ScGaO3 (C2/c), (001) surface, 5.3 Å film; HISS; VBM depth below vacuum 7.98 eV
C2 N4 Si1 (Pn3̄m); PET-MAD-S 1.6 (machine-learned potential); E_form -0.27 eV atom⁻¹
C1 Si3 (P6̄m2); DFT (PBEsol) (remark: doubtful); electronic DOS in a window of about ±0.2 eV centered on the Fermi energy 0.249 states/eV per atom
Co3 N1 (P6₃22), As-for-N substitution, sublattice concentration 1/6; r2SCAN+rVV10 (remark: doubtful: it includes the strain energy of another functional's geometry); energy of substitution 1.70 eV
Ba2TiSnO6 (Fm-3m), V substituting for Sn, 1 in 4; hybrid DFT (HSE06); computed energy separation between the highest filled and lowest empty states 2.764 eV; net spin magnetization integrated over the cell 1 μ_B; maximum local spin moment 0.948 μ_B
Al1 In2 Ir2 Ni1 Ti3, (010) film, around 13 Å in thickness, indices relative to the ordered structure's axes; GAM; computed E_g 0.00 eV
Co1 Fe2 (P6̄m2), (112̄0) surface plane, 4.9 Å thin film; DFT (r2SCAN) (remark: doubtful); computed E_g 0.00 eV
Ga1 Hf4 In1 N2 (P6̄m2); r2SCAN+rVV10; electronic DOS in a window of about ±0.4 eV centered on the Fermi energy 0.314 states/eV per atom